First-principles data

Crystal & Space group & Case & Functional & Remark & Result \\
\hline
monoclinic SnZn3Mg3O8 & C2/m & - & DFT (r2SCAN) & - & lowest Γ-point phonon frequency excluding acoustic modes (imaginary reported as negative) 75.53 1/cm; mean electronic dielectric constant ε∞ 3.698; directionally averaged long-wavelength refractive index 1.923 \\
rhombohedral ordered Mg0.2Hg0.2Zn0.6S & R3m & - & DFT (PBEsol) & - & lowest Γ-point phonon frequency excluding acoustic modes (imaginary reported as negative) 27.13 1/cm \\
orthorhombic ordered In0.25Ga0.5Al0.25As & Amm2 & uniaxially strained by -1% along [100] & PET-OMat-S (machine-learned potential) & - & lowest Γ-point phonon frequency excluding acoustic modes (imaginary reported as negative) 38.59 1/cm \\
Ba2LaZrO6 & C2/m & - & DFT (r2SCAN) & - & lowest Γ-point phonon frequency excluding acoustic modes (imaginary reported as negative) 61.69 1/cm \\
cubic CrSe2 (chromium diselenide) & Pa-3 & - & DFT (r2SCAN) & - & lowest Γ-point phonon frequency excluding acoustic modes (imaginary reported as negative) 93.85 1/cm \\
cubic CuRuHfSc & F-43m & - & MACE-MPA-0 (machine-learned potential) & - & lowest Γ-point phonon frequency excluding acoustic modes (imaginary reported as negative) 112.0 1/cm \\
In2Ga2PSb3 & P3m1 & on the lattice of In2Ga2AsSb3 & DFT (r2SCAN) & - & lowest Γ-point phonon frequency excluding acoustic modes (imaginary reported as negative) 30.88 1/cm \\
cubic Ra2NaO6Br & Fm-3m & (001) plane strained biaxially by -1.5%, remaining dimensions unchanged & PET-MAD-S 1.6+D3(BJ) (machine-learned potential) & - & lowest Γ-point phonon frequency excluding acoustic modes (imaginary reported as negative) 87.64 1/cm \\
NaBiF4 & I41/amd & - & HSE12s & - & lowest Γ-point phonon frequency excluding acoustic modes (imaginary reported as negative) -47.29 1/cm \\
delafossite PdCoO2 & R-3m & +1.5% uniaxial strain along [1-100], other dimensions held & DFT (r2SCAN) & - & lowest Γ-point phonon frequency excluding acoustic modes (imaginary reported as negative) 161.2 1/cm \\
Mg4ZnS4Te & Imm2 & - & DFT (r2SCAN) & - & lowest Γ-point phonon frequency excluding acoustic modes (imaginary reported as negative) 47.50 1/cm \\
rhombohedral ErAgTe2 & R-3m & - & MACE-MPA-0 (machine-learned potential) & - & lowest Γ-point phonon frequency excluding acoustic modes (imaginary reported as negative) 30.60 1/cm \\
rhombohedral SnPS3 & R-3 & uniaxially strained by -1% along [11-20] & r2SCAN+rVV10 & - & lowest Γ-point phonon frequency excluding acoustic modes (imaginary reported as negative) 47.83 1/cm \\
rhombohedral LaNa2KI6 & R3 & under biaxial strain of +1.5% in the (0001) plane & DFT (r2SCAN) & - & lowest Γ-point phonon frequency excluding acoustic modes (imaginary reported as negative) 32.14 1/cm; mean electronic dielectric constant ε∞ 3.200; directionally averaged long-wavelength refractive index 1.789; extraordinary minus ordinary refractive index -0.001 \\
tetragonal WMnSr2O6 & I4/m & - & DFT (PBEsol) & not the ground state & lowest Γ-point phonon frequency excluding acoustic modes (imaginary reported as negative) 29.15 1/cm \\
monoclinic BiScO3 & Cc & - & DFT (r2SCAN) & - & lowest Γ-point phonon frequency excluding acoustic modes (imaginary reported as negative) 49.18 1/cm \\
tetragonal SnCaN2 & I-42d & - & DFT (r2SCAN) & - & lowest Γ-point phonon frequency excluding acoustic modes (imaginary reported as negative) 154.4 1/cm \\
SrAlO3 & Pm-3m & +3% shear strain between [110] and [001] & CHGNet 0.3.0 (machine-learned potential) & - & lowest Γ-point phonon frequency excluding acoustic modes (imaginary reported as negative) 138.8 1/cm \\
orthorhombic Cu3Nb2 & Immm & cell parameters taken from Nb2Pd3 & DFT (PBEsol) & - & lowest Γ-point phonon frequency excluding acoustic modes (imaginary reported as negative) 46.70 1/cm \\
orthorhombic SiSSe & Ima2 & - & r2SCAN+D3(BJ) & - & lowest Γ-point phonon frequency excluding acoustic modes (imaginary reported as negative) 63.87 1/cm \\
LiCaAs & P-6m2 & - & PET-MAD-S 1.6 (machine-learned potential) & - & lowest Γ-point phonon frequency excluding acoustic modes (imaginary reported as negative) 118.8 1/cm \\
hexagonal Al3PdLa3Si2 & P-62m & - & PET-OMat-S (machine-learned potential) & - & lowest Γ-point phonon frequency excluding acoustic modes (imaginary reported as negative) 80.35 1/cm \\
galena (lead sulphide) & - & under biaxial strain of -2% in the (111) plane & DFT (PBEsol) & - & lowest Γ-point phonon frequency excluding acoustic modes (imaginary reported as negative) 70.15 1/cm \\
Ba3OS2 & P-3m1 & +2.4% uniaxial strain along [1-100] & DFT (r2SCAN) & - & lowest Γ-point phonon frequency excluding acoustic modes (imaginary reported as negative) 38.01 1/cm \\